First-principles data

HfPd2Zn (space group Fm-3m) was studied in r2SCAN meta-GGA, where its Fermi-level DOS including spin-orbit effects equals 0.49 per eV per atom. Ag1 Ca4 Pd2 (space group Cm, monoclinic) was studied in r2SCAN meta-GGA, where its minimum Pd–Ag interatomic distance equals 2.82 angstrom, its distance between nearest palladium atoms equals 2.83 angstrom, its minimum Ca–Pd interatomic distance equals 2.91 angstrom and its minimum Ca–Ag interatomic distance equals 3.08 angstrom. Within r2SCAN meta-GGA, Al9 La1 Ni3 (space group R32, rhombohedral) is found to have an ω<sub>p</sub> of 3.10 eV, an rms Fermi velocity ⟨v_F²⟩^(1/2) of 5.52 ×10⁵ m/s, a product of electrical resistivity ρ and carrier mean free path λ of 29.3 ×10⁻¹⁶ Ω m², a minimum unscreened plasma frequency of 2.93 eV, a largest principal plasma frequency of 3.18 eV and a resistivity–mean free path product along the best axis of 27.9 ×10⁻¹⁶ Ω m². Within r2SCAN+U, Rb2Mn2(SO4)3 (space group P213) is found to have a Curie–Weiss temperature of -19 K. Within r2SCAN meta-GGA, La2 P4 Zn1 (space group P-4m2, tetragonal) is found to have a Fermi-level DOS projected onto La 5d orbitals (per eV per La atom) of 0.12, a Fermi-level DOS projected onto La 4f orbitals (per eV per La atom) of 0.043, a Fermi-level DOS projected onto Zn 3d orbitals (per eV per Zn atom) of 0.017 and a Fermi-level DOS projected onto P 3p orbitals (per eV per P atom) of 0.26. Ca3 Ge8 Ni2 (space group Cmmm, orthorhombic) was studied in r2SCAN meta-GGA, where its R(450 nm) equals 57 %, its R(550 nm) equals 56 %, its R(633 nm) equals 58 % and its R(650 nm) equals 58 %. Within r2SCAN+rVV10, KGaThCl6 (space group P-31c) is found to have an energy offset between the first and second valence bands of 0.30 eV. Cu1 Hf1 N1 S1 (space group R-3m, rhombohedral) was studied in HSE06 hybrid DFT, where its calculated band gap equals 1.83 eV. Within r2SCAN shifted to the HSE06 gap with spin–orbit coupling, Bi1 Ca1 Cl6 Fr1 (space group P312, trigonal) is found to have an ordinary-ray index of refraction at a wavelength of 589 nm of 1.82 and a RI at 589 nm (along c) of 1.81. Ir2 Sr1 Ta1 Zr1 (space group I-4m2, tetragonal) was studied in r2SCAN meta-GGA, where its average Bader volume of Sr equals 18.3 Å³, its average Bader volume of Zr equals 14.7 Å³, its average Bader volume of Ta equals 17.6 Å³ and its average Bader volume of Ir equals 29.8 Å³. Within r2SCAN+rVV10, C16H22O2 (space group P-1) is found to have an E<sub>hull</sub> of 155 meV/atom, an E<sub>coh</sub> per atom of 4.66 eV per atom and a ρ of 1.24 g/cm³. Ca2 Pd1 Rh1 (space group P4/mmm, tetragonal) was studied in r2SCAN meta-GGA, where its elastic constant C<sub>11</sub> equals 91.6 GPa, its elastic constant C<sub>12</sub> equals 62.6 GPa, its elastic constant C<sub>13</sub> equals 55.7 GPa, its elastic constant C<sub>33</sub> equals 93.1 GPa, its elastic constant C<sub>44</sub> equals 31.8 GPa and its elastic constant C<sub>66</sub> equals 33.9 GPa. Within r2SCAN meta-GGA, Al2 Mg1 Ti1 (space group P4/mmm, tetragonal) is found to have an electron occupation of the 3d subshell per titanium atom of 3.2, a Ti 3d-band center vs. E<sub>F</sub> (occupied states) of -1.71 eV, an electron occupation of the 3p subshell per aluminum atom of 2.6 and an Al 3p-band center vs. E<sub>F</sub> (occupied states) of -3.33 eV. Within r2SCAN meta-GGA, B6 Nb1 Ti2 V2 (space group Cmmm, orthorhombic) is found to have an electron occupation of the 2p subshell per boron atom of 2.6 and a B 2p-band center vs. E<sub>F</sub> (occupied states) of -4.45 eV. Within r2SCAN+rVV10, Bi1 S1 Te1 (space group C2/m, monoclinic) is found to have a principal EFG component V<sub>zz</sub> at the Bi site of -15.5 ×10²¹ V/m², a bismuth electric field gradient (EFG) asymmetry parameter of 0.28, a modulus of the bismuth nuclear quadrupole coupling e²Qq/h of 158 MHz, a highest zero-field quadrupole resonance frequency of the Bi nuclei of 26.2 MHz, a principal EFG component V<sub>zz</sub> at the Te site of 62.2 ×10²¹ V/m² and a tellurium electric field gradient (EFG) asymmetry parameter of 0.05. Within r2SCAN meta-GGA, Ra2LuAmO6 (space group Fm-3m) is found to have a largest spin magnetic moment in an atom-centered sphere of 3.99 μ_B. Ni3 S2 Te2 V1 (space group Cmm2, orthorhombic) was studied in r2SCAN meta-GGA, where its calculated band-gap energy (incl. SOC) equals 0.00 eV. Ga1 Hf2 V3 (space group R-3m, rhombohedral) was studied in r2SCAN meta-GGA, where its unscreened Drude ħω_p equals 3.67 eV, its lowest plasmon excitation energy equals 18.45 eV, its localized surface plasmon resonance quality factor −ε<sub>1</sub>/ε<sub>2</sub> at 633 nm equals 0.08, its solar absorptance α<sub>s</sub> (opaque) equals 42 %, its daylight transmittance of a 10 nm film equals 24 % and its average interband dielectric loss factor ε″ over the 800–2500 nm band equals 39. Within r2SCAN shifted to the HSE06 gap, LiBa2TcN4 (space group P21/m) is found to have a refractive index along the b axis at 589 nm of 2.57, a real part of the refractive index at 589 nm with the electric field 5° off the a axis of 2.61 and an index of refraction at 589 nm almost perpendicular to the ab-plane of 2.65. B1 Ca1 Ru2 Zn2 (space group P4/mmm, tetragonal) was studied in r2SCAN meta-GGA, where its L* (CIELAB colour) equals 70, its a* value equals -3, its CIELAB b* equals -3 and its CIE 1976 a,b chroma equals 5. Within r2SCAN meta-GGA, Ir4 Ni1 Sc5 (space group P4/mmm, tetragonal) is found to have a minimum Sc–Ni interatomic distance of 2.75 angstrom and a minimum Sc–Ir interatomic distance of 2.77 angstrom. Br9 Cs3 Li1 Pu2 (space group P-3m1, trigonal) was studied in r2SCAN+U, where its density of states at the Fermi level equals 0.44 per eV per atom. Within r2SCAN meta-GGA, Ir1 O4 Ru1 (space group Cmmm, orthorhombic) is found to have a Fermi-level DOS projected onto Ru 4d orbitals (per eV per Ru atom) of 0.50, a Fermi-level DOS projected onto Ir 5d orbitals (per eV per Ir atom) of 0.70 and a Fermi-level DOS projected onto O 2p orbitals (per eV per O atom) of 0.21. C2 Cu1 Na1 O6 (space group R-3, rhombohedral) was studied in HSE06 hybrid DFT, where its calculated smallest direct gap equals 2.16 eV. Cs2Ca(SeO3)2 (space group R-3m) was studied in r2SCAN meta-GGA, where its modulus of the oxygen nuclear quadrupole coupling e²Qq/h equals 8.37 MHz and its highest zero-field quadrupole resonance frequency of the O nuclei equals 2.51 MHz. Within r2SCAN meta-GGA, Nb5 Pd4 Si4 (space group I4/m, tetragonal) is found to have an average Bader volume of Nb of 15.0 Å³, an average Bader volume of Pd of 16.9 Å³ and an average Bader volume of Si of 14.5 Å³. Within r2SCAN meta-GGA, Ag2 Mg4 Ni1 (space group R-3m, rhombohedral) is found to have an average volume per atom of 18.5 Å^3/atom. Within r2SCAN meta-GGA, In1 Li2 Mn1 S4 (space group P2/m, monoclinic) is found to have an electron occupation of the 3d subshell per manganese atom of 5.2, a Mn 3d-band center vs. E<sub>F</sub> (occupied states) of -3.44 eV, an electron occupation of the 5s subshell per indium atom of 0.9, an In 5s-band center vs. E<sub>F</sub> (occupied states) of -6.98 eV, an electron occupation of the 5p subshell per indium atom of 1.6 and an electron occupation of the 3p subshell per sulfur atom of 4.9. Within r2SCAN meta-GGA, K3PuV2O8 (space group P-3m1) is found to have a net magnetization of 0.36 μ_B/atom. Within r2SCAN meta-GGA, Mg8 Rh4 Sr1 (space group I4/mmm, tetragonal) is found to have a R(450 nm) of 47 %, a R(550 nm) of 55 %, a R(633 nm) of 57 % and a R(650 nm) of 57 %. C1 Cu1 Ni3 (space group Pm-3m, cubic) was studied in r2SCAN meta-GGA, where its interband part of Im ε(ω) at a photon energy of 3 eV equals 6.3 and its interband part of Im ε(ω) at a photon energy of 5 eV equals 5.5. Cu3 F10 Tl4 (space group I4/mmm, tetragonal) was studied in r2SCAN meta-GGA, where its total spin mag. moment incl. SO coupling equals 2.99 μB per formula unit.